Simulation summary

We ran mBJ on MgZnNa4Si2Se8 (space group Amm2) and found that its me* is 0.36 mₑ.